Simulation summary

## Pnnm FeAs2(010) on Cmce P(010)
r²SCAN+rVV10 with HSE06 band edges results
hole barrier from the film into the substrate: -1.01 eV
electron barrier from the substrate into the film: -0.08 eV

## Cm AlGa3N4(010) [wurtzite (11-20)] on 4H SiC(11-20)
r²SCAN+rVV10 with HSE06 band edges results
hole barrier from the film into the substrate: -1.32 eV
electron barrier from the substrate into the film: -0.73 eV

## cubic CuBr (110) deposited on tetragonal AlGaAs2 (112) [zincblende (110)], fit 2
r²SCAN+rVV10 results
remark: not checked against measurements
hole barrier from the film into the substrate: 0.29 eV
electron barrier from the substrate into the film: -0.22 eV

## tetragonal AgAlSe2 (103) deposited on tetragonal AgGaSe2 (103), fit 4
r²SCAN+rVV10 results
remark: not checked against measurements
hole barrier from the film into the substrate: -0.25 eV
electron barrier from the substrate into the film: 0.71 eV

## orthorhombic Ag3PSe4 (010) deposited on tetragonal Nd2O2Te (101)
r²SCAN+rVV10 with HSE06 band edges results
remark: 4f levels left out
hole barrier from the film into the substrate: -0.64 eV
electron barrier from the substrate into the film: -1.48 eV

## cubic GaSb (100) deposited on tetragonal ZnSnSb2 (100), fit 3
r²SCAN+rVV10 with HSE06 band edges results
remark: not checked against measurements
hole barrier from the film into the substrate: -0.10 eV
electron barrier from the substrate into the film: 0.15 eV

## tetragonal NaMgAs (001) deposited on orthorhombic Cu2MgSiS4 (010)
r²SCAN+rVV10 with HSE06 band edges results
hole barrier from the film into the substrate: 1.75 eV
electron barrier from the substrate into the film: 0.40 eV

## tetragonal CuAlS2 (110) deposited on cubic BeSe (110)
r²SCAN+rVV10 with dielectric-dependent hybrid r²SCAN band edges results
hole barrier from the film into the substrate: 0.29 eV

## tetragonal CuInS2 (110) deposited on cubic AlP (110)
r²SCAN+rVV10 results
hole barrier from the film into the substrate: 0.70 eV

## monoclinic Bi2Ti4O11 (100) deposited on trigonal CaMg2As2 (0001)
r²SCAN+rVV10 with HSE06 band edges results
hole barrier from the film into the substrate: -2.98 eV
electron barrier from the substrate into the film: -1.27 eV

## hexagonal YInO3 (11-20) deposited on trigonal HfS2 (0001)
r²SCAN+rVV10 with HSE06 band edges results
hole barrier from the film into the substrate: 0.40 eV
electron barrier from the substrate into the film: 2.13 eV

## P-4m2 AlGaAs2(100) [zincblende (110)] on F-43m GaAs(110)
hybrid DFT (HSE06) results
remark: not checked against measurements
hole barrier from the film into the substrate: -0.24 eV
electron barrier from the substrate into the film: 0.18 eV
measured: the interface of GaAs with Al0.5Ga0.5As: valence band offset 0.21 eV (in size, optical)

## cubic GaP (111)B deposited on cubic AlAs (111)A, fit 3
r²SCAN+rVV10 with HSE06 band edges results
remark: not checked against measurements
hole barrier from the film into the substrate: 0.05 eV
electron barrier from the substrate into the film: 0.28 eV

## hexagonal MgTe (11-20) deposited on orthorhombic Ba3GeO (010)
r²SCAN+rVV10 with HSE06 band edges results
hole barrier from the film into the substrate: -2.80 eV
electron barrier from the substrate into the film: -0.27 eV

## rhombohedral CsGeI3 (11-20) deposited on tetragonal InGaSb2 (001) [zincblende (100)]
r²SCAN+rVV10 with HSE06 band edges results
hole barrier from the film into the substrate: -1.17 eV
electron barrier from the substrate into the film: -0.22 eV

## F-43m InP(110) on I-42d AgInSe2(110)
r²SCAN+rVV10 results
remark: not checked against measurements
hole barrier from the film into the substrate: -0.10 eV
electron barrier from the substrate into the film: 0.61 eV